When ZrGeSi4N8 (Pm) is calculated with PBEsol, the calculated density is 3.909 g/cm3, the mean nearest-neighbour (NN) spacing is 1.762 Å, the a-axis lattice constant is 7.859 Å, the b-axis lattice constant is 3.010 Å, the c-axis lattice parameter is 7.887 Å and the conventional-cell β is 117.9 degrees.
When TiLi2 (P63/mmc) is calculated with PBE, the mean atomic volume is 17 Å³/atom.